Computed values

Crystal	Case	Functional	Remark	Result
a-WO3 with 4.1 OH/nm² (W native oxide model)	tricarbonyl(trimethylenemethane)ruthenium adsorbed, 1.46 nm² of surface per supercell	r2SCAN+rVV10	one patch of a glass that a learned potential made	shortest O–H distance between the molecule and the surface (O in the molecule, H in the surface) 2.15 Å; net Bader charge of the adsorbed molecule 0.05 e
amorphous Al2O3 with 7.2 OH per nm²	MoO2Cl2 adsorbed on a full inhibitor layer of methanethiol (bound by MeSH + OH* → CH3S* + H2O; 4.5 per nm²), 1.11 nm² cell	r2SCAN+rVV10	one patch of a glass that a learned potential made; the slab has a lower form	shortest O–H distance between the molecule and the surface (O in the molecule, H in the surface) 1.64 Å; minimum interatomic distance between Mo of the adsorbed molecule and S of the inhibitor layer 2.57 Å; height of the precursor Mo atom above the topmost heavy atom of the undisturbed layer 0.0 Å; net Bader charge of the adsorbed molecule -0.28 e